Computed values

## Ta4VMoC4 (P-1), tungsten replacing tantalum (site 2 of 2), 1 in 12
r²SCAN+SOC results
remark: doubtful: it includes the strain energy of another functional's geometry
energy of substitution: 1.1 eV

## Cu3Au-type VIr3, palladium replacing iridium, 1 in 24
MACE-MPA-0 (machine-learned potential) results
energy of substitution: 0.5 eV

## SrMg6Zn4 (P-6m2), aluminum replacing magnesium (12-fold site), 1 in 18
r2SCAN results
energy of substitution: 0.0 eV

## alpha-V2O5 (Pmmn), iridium replacing vanadium, 1 in 8
r²SCAN+rVV10 results
energy of substitution: 7.0 eV

## B5P2AsSb2 (C2), selenium replacing antimony, 1 in 8
r2SCAN results
energy of substitution: 0.9 eV

## In6PAs2Sb3 (P3m1), Ge substituting for As (site 2 of 2), 1 in 6
r²SCAN+SOC results
remark: doubtful: it includes the strain energy of another functional's geometry
energy of substitution: 1.2 eV

## SrMoN3 (P1), arsenic replacing nitrogen (site 4 of 6), 1 in 18
r2SCAN results
energy of substitution: 2.5 eV

## Hf4Zr2CN5 (C2/m), As substituting for N (site 2 of 3), 1 in 15
HSE06 results
energy of substitution: 4.7 eV

## MgHg4Te5 (Cm), aluminum replacing mercury (site 3 of 4), 1 in 12
PBEsol results
remark: doubtful
energy of substitution: -0.2 eV

## Ca5Y3S8 (R-3m), hafnium replacing calcium (site 1 of 3), 1 in 10
r2SCAN results
remark: doubtful
energy of substitution: 2.8 eV

## Ge2N2O (Cmc21), bromine replacing nitrogen, 1 in 16
vdW-DF3-opt1 results
remark: doubtful: it includes the strain energy of another functional's geometry
energy of substitution: 3.6 eV

## Mg4Ta3MnN8 (R-3m), carbon replacing nitrogen (next to 3 Mg and 3 Ta), 1 in 16
r2SCAN results
energy of substitution: 1.9 eV

## Sr2GeTe4 (Ama2), antimony replacing tellurium (site 3 of 3), 1 in 16
optB88-vdW results
remark: doubtful: it includes the strain energy of another functional's geometry
energy of substitution: 1.5 eV

## GeSiO4 (Cmmm), Br substituting for O (next to 1 Ge and 2 Si), 1 in 16
SCAN results
remark: doubtful: it includes the strain energy of another functional's geometry
energy of substitution: 8.1 eV

## SnGe9 (I-4m2), Si substituting for Sn, 1 in 5
r2SCAN results
energy of substitution: -0.2 eV

## EuPt4In (F-43m), strontium replacing europium, 1 in 4
MACE-MPA-0 (machine-learned potential) results
energy of substitution: 0.5 eV